Simulation summary

Compound  Case  Theory  Remark  Log10 of the reaction probability per collision from the gas (300 °C, if the layer doesn't block it)
SiH₂Cl₂(ads) → SiH₂Cl(ads) + Cl(ads) on TaSi₂(101̄2) (Si termination, F precoverage 15.7 nm⁻²)  1.53 nm² cell  harmonic transition-state theory on optB88-vdW//rev-vdW-DF2  the same calculation in rev-vdW-DF2 missed its lab check on clean surfaces' barriers; the layer has a lower arrangement that the search missed; the surface itself rearranges; counts from the reactant's rearranged layer; the top may be too high, as its layer is in a higher form than the reactant's; the search may have missed a lower arrangement of the layer; may include a further rebuilding of the surface  -27.2